Calculations on Ni replacing Ti (Ni_{Ti}) in tetragonal strontium titanate (charge -1, spin 1/2, about C1 symmetry, nucleus: Ni with 6 O at 1.90 to 2.06 Å, part of the defect and with the most spin) with DD-PBE0 on HSE06 geometries (remark: not checked against measurements; some of the distortion may be the host's own) yield a CQ(⁶¹Ni) of -42.3 MHz.